Simulation summary

formula	case	functional	remark	result
W(110) (clean surface)	reaction phenol → OPh* + H* (by O-H scission), 1.13 nm² cell, gas at 10 Pa	transition-state theory on optB88-vdW//r²SCAN+rVV10	r2SCAN+rVV10 missed its lab check on sticking probabilities	Arrhenius activation energy of the reaction from the adsorbed state (250 °C) 0.20 eV; log10 of the rate constant of the reaction from the adsorbed state in s⁻¹ (250 °C) 11.1; log10 of the reverse rate constant in s⁻¹ (250 °C) -0.5; log10 of the reaction probability per collision (250 °C) 0.0
amorphous SiO2 with 4.1×10¹⁴ OH/cm²	reaction O-H* + Ru(tmm)(CO)3 → O-Ru(CO)3(tmm·H)* (Ru(tmm)(CO)3 = tricarbonyl(trimethylenemethane)ruthenium) at a full inhibitor layer of acetic acid (bound by AcOH + OH* → C2H3O2* + H2O; 3.4 per nm²), less one molecule per cell,, 1.45 nm² cell, gas at 10 Pa	transition-state theory on r²SCAN+rVV10	not checked against measurements; one patch of a glass that a learned potential made; the slab has a lower form; with estimated vibrations	Arrhenius activation energy of the reaction from the adsorbed state (250 °C) 1.36 eV; log10 of the prefactor of the reaction from the adsorbed state in s⁻¹ (250 °C) 12.5; log10 of the rate constant of the reaction from the adsorbed state in s⁻¹ (250 °C) -0.6; log10 of the reverse rate constant in s⁻¹ (250 °C) 2.3; log10 of the forward rate per site in s⁻¹, ignoring the reverse reaction (250 °C) -8.8
non-crystalline Si3N4 with 4.3 surface NH2 and 4.3 surface NH per square nanometer	reaction [CH3O3S]* + HfCl4 → Cl* + [CH3O3S]HfCl3 at a full inhibitor layer of methanesulfonic acid (bound by MeSO3H + NH2* → CH3SO3* + NH3; 3.4 per nm²), 1.16 nm² cell, gas at 10 Pa	transition-state theory on HSE06-D3(BJ)//r²SCAN+rVV10	not checked against measurements; from a constrained structure, not a true saddle; its edge-sharing tetrahedra may be unusually reactive; one patch of a glass that a learned potential made; the slab has a lower form; with estimated vibrations	Arrhenius activation energy of the reaction from the adsorbed state (250 °C) 1.94 eV; log10 of the rate constant of the reaction from the adsorbed state in s⁻¹ (250 °C) -5.6; log10 of the reverse rate constant in s⁻¹ (250 °C) 2.7; log10 of the reaction probability per collision (250 °C) -8.5
Cu(111) (clean surface)	reaction [C2H5S]* + Ru(tmm)(CO)3 → [C2H5S]Ru(tmm)(CO)2* + CO (Ru(tmm)(CO)3 = tricarbonyl(trimethylenemethane)ruthenium) at a full inhibitor layer of ethanethiol (bound by EtSH → C2H5S* + ½ H2; 6.1 per nm²), 1.48 nm² cell, gas at 10 Pa	transition-state theory on rev-vdW-DF2//r²SCAN+rVV10	not checked against measurements; an upper limit; from a constrained structure, not a true saddle; other bonds change too; the true top may be higher; with estimated vibrations	Arrhenius activation energy of the reaction from the adsorbed state (250 °C) 2.47 eV; log10 of the rate constant of the reaction from the adsorbed state in s⁻¹ (250 °C) -10.2; log10 of the reaction probability per collision (250 °C) -26.4
clean TiN (100) facet	reaction RuCp2 → C10H9Ru* + H* (by C-H scission, with the H going to the surface's N; RuCp2 = bis(cyclopentadienyl)ruthenium) at a full inhibitor layer of acetylacetone (enol) (bound by Hacac → C5H7O2* + ½ H2; 3.4 per nm²), 1.78 nm² cell, gas at 10 Pa	transition-state theory on optB88-vdW//r²SCAN+rVV10	not checked against measurements; from a constrained structure, not a true saddle; with estimated vibrations	Arrhenius activation energy of the reaction from the adsorbed state (250 °C) 5.60 eV; log10 of the rate constant of the reaction from the adsorbed state in s⁻¹ (250 °C) -41.1; log10 of the reaction probability per collision (250 °C) -51.6
Ru(0001) (clean surface)	reaction Ru(EtCp)2 → C14H17Ru* + H* (by C-H scission; Ru(EtCp)2 = bis(ethylcyclopentadienyl)ruthenium) at a full inhibitor layer of trimethoxy(propyl)silane (bound by Si(nPr)(OMe)3 → SiC6H15O3* + ½ H2; 1.9 per nm²), less one molecule per cell,, 1.57 nm² cell, gas at 10 Pa	transition-state theory on r²SCAN+rVV10	not checked against measurements; with estimated vibrations	Arrhenius activation energy of the reaction from the adsorbed state (250 °C) 0.04 eV; log10 of the prefactor of the reaction from the adsorbed state in s⁻¹ (250 °C) 13.1; log10 of the rate constant of the reaction from the adsorbed state in s⁻¹ (250 °C) 12.7; log10 of the reverse rate constant in s⁻¹ (250 °C) 6.2; log10 of the reaction probability per collision (250 °C) 0.0
hydroxylated monoclinic ZrO2(-111), with 4.5 bridging OH per nm²	reaction O-[C3H9Si]* + MoCl5 → O-MoCl4* + [C3H9Si]Cl at a full inhibitor layer of (dimethylamino)trimethylsilane (bound by SiMe3(NMe2) + H* → SiC3H9* + C2H7N; 3.0 per nm²), 1.33 nm² cell, gas at 10 Pa	transition-state theory on r²SCAN+rVV10	not checked against measurements; a higher saddle may lie on the way; a surface atom is drawn up, over an unknown barrier; an unconfirmed saddle; other bonds change too; with estimated vibrations	Arrhenius activation energy of the reaction from the adsorbed state (400 °C) 0.61 eV; log10 of the prefactor of the reaction from the adsorbed state in s⁻¹ (400 °C) 12.0; log10 of the rate constant of the reaction from the adsorbed state in s⁻¹ (400 °C) 7.4; log10 of the reverse rate constant in s⁻¹ (400 °C) 0.5; log10 of the reaction probability per collision (400 °C) -7.0
amorphous Al2O3 with 7.2×10¹⁴ OH/cm²	reaction [CH3S]* + Mo(CO)6 → [CH3S]Mo(CO)5* + CO at a full inhibitor layer of methanethiol (bound by MeSH + OH* → CH3S* + H2O; 4.5 per nm²), 1.11 nm² cell, gas at 10 Pa	transition-state theory on rev-vdW-DF2//r²SCAN+rVV10	not checked against measurements; one patch of a glass that a learned potential made; the slab has a lower form; with estimated vibrations	Arrhenius activation energy of the reaction from the adsorbed state (250 °C) 1.28 eV; log10 of the rate constant of the reaction from the adsorbed state in s⁻¹ (250 °C) 0.6; log10 of the reverse rate constant in s⁻¹ (250 °C) 9.6; log10 of the reaction probability per collision (250 °C) -11.7
amorphous HfO2 with 6.7×10¹⁴ OH/cm²	reaction Hf(NMe2)4 → HfC8H24N4(H)* (in which the surface's O-H bond parts, with what it took from the surface in brackets; Hf(NMe2)4 = tetrakis(dimethylamido)hafnium) at a full inhibitor layer of pyrrole (bound by pyrrole + OH* → C4H4N* + H2O; 3.3 per nm²), 1.19 nm² cell, gas at 10 Pa	transition-state theory on rev-vdW-DF2//r²SCAN+rVV10	not checked against measurements; from a constrained structure, not a true saddle; one patch of a glass that a learned potential made; the top may be a constrained point on the way into the layer; with estimated vibrations	Arrhenius activation energy of the reaction from the adsorbed state (250 °C) 0.48 eV; log10 of the rate constant of the reaction from the adsorbed state in s⁻¹ (250 °C) 3.1; log10 of the reverse rate constant in s⁻¹ (250 °C) 3.0; log10 of the forward rate per site in s⁻¹, ignoring the reverse reaction (250 °C) -5.0
amorphous Ta2O5 with 4.7×10¹⁴ OH/cm²	reaction Ru(tmm)(CO)3 → Ru(tmm)(CO)2* + CO (Ru(tmm)(CO)3 = tricarbonyl(trimethylenemethane)ruthenium), 1.27 nm² cell, gas at 10 Pa	transition-state theory on rev-vdW-DF2//r²SCAN+rVV10	this method missed its lab check on sticking probabilities; one patch of a glass that a learned potential made; the slab has a lower form	Arrhenius activation energy of the reaction from the adsorbed state (250 °C) 1.60 eV; log10 of the rate constant of the reaction from the adsorbed state in s⁻¹ (250 °C) -2.7; log10 of the reverse rate constant in s⁻¹ (250 °C) 8.0; log10 of the reaction probability per collision (250 °C) -14.1